According to r2SCAN, WZrMo2Se8 [Pmm2] (remark: doubtful: it includes the strain energy of another functional's geometry) has an E_mix (ref. WMo3Se8 and WZr3Se8, both Pmm2) of 51.46 meV atom⁻¹.